- AlCl2I (C2/m): HSE06+D3 (remark: doubtful: it relaxed to a cell whose proportions differ from the given one's by over 8%; without LO-TO splitting) ω_max(Γ) 554 cm-1
- TiCuPtAl (F-43m): DFT (PBEsol) (remark: without LO-TO splitting) ω_max(Γ) 286 cm-1